amorphous SiO2 surface with 4.1 OH groups per square nanometer, reaction (O)2Zr(C5H5)(NMe2)* + H2O → (O)2Zr(C5H5)(OH)* + HNMe2 (co-reactant's ligand exchange; following O-H* + ZrCp(NMe2)3 → O-Zr(C5H5)(NMe2)2* + HNMe2 and then O-H* + O-Zr(C5H5)(NMe2)2* → (O)2Zr(C5H5)(NMe2)* + HNMe2; the grafted Zr is bonded to two O of the surface), lateral cell size 1.45 nm² by HSE06-D3(BJ)//r2SCAN+rVV10 (remark: one patch of a glass that a learned potential made; the reference surface relaxed to a lower form) -> calculated initial band gap Eg of the thin slab with its surface states 4.83 eV, pre-reaction HOMO level of the slab relative to E_vac -6.07 eV, energy of the slab's lowest unoccupied state relative to the vacuum level before reaction -1.24 eV, calculated transition-state bandgap of the thin slab with surface states included 4.71 eV, calculated thin-slab Eg including surface states after reaction and desorption of any gaseous byproduct 5.72 eV, energy of the slab's highest occupied state with respect to vacuum after reaction and desorption of any gaseous byproduct -6.87 eV